SrCa7Pd2 in Fm-3m | r2SCAN, with faces that a learned potential relaxed and DFT didn't | formation energy of a 5 nm particle, from slabs that a learned potential relaxed and DFT didn't: -0.124 eV per atom
half-Heusler MgCuSn | r2SCAN, with faces that a learned potential relaxed and DFT didn't | formation energy of a 5 nm particle, from slabs that a learned potential relaxed and DFT didn't: -0.018 eV per atom